First-principles data

HISS run on tetragonal V5Ru2Fe in I4/mmm, (100) facet, 6.2 Å film finished: N(E) within ~0.2 eV of EF = 0.525 states/eV per atom
DFT (r2SCAN) run on hexagonal Sc2SnN in P63/mmc finished: N(E) within ~0.2 eV of EF = 0.302 states/eV per atom
hybrid DFT (HSE06) run on orthorhombic Pd3Se in Cmcm, (110) facet, 13.6 Å film finished: N(E) within ~0.2 eV of EF = 0.382 states/eV per atom
DFT-PBEsol run on Ca2Au2Al, (100) surface slab, about 15 Å thick (on the ordered crystal's own axes) finished: N(E) within ~0.2 eV of EF = 0.517 states/eV per atom
hybrid DFT (HSE06) run on Sr6RhSb2, (10-10) film, about 8 Å thick (on the ordered crystal's own axes), with Ba for the outermost Sr finished: N(E) within ~0.2 eV of EF = 0.509 states/eV per atom
hybrid DFT (HSE06) run on tetragonal Ag4Al in I4/m, (101) facet, 10.2 Å film (remark: doubtful) finished: N(E) within ~0.2 eV of EF = 0.286 states/eV per atom
HSEsol run on orthorhombic MgPdGa in Pnma, (100) facet, 11.6 Å film finished: N(E) within ~0.2 eV of EF = 0.340 states/eV per atom
hybrid DFT (HSE06) run on tetragonal HfRuPtSi2 in I-4m2 finished: N(E) within ~0.2 eV of EF = 0.289 states/eV per atom